Computed values

Ti₅IrGa₂ in I4/mmm, #139 / HSE06 / volume: 15.4 Å³ per atom
Mn₃CuPtNi₇ in Pmmm, #47 / HSE06 / magnetic moment: 1.45 μB per atom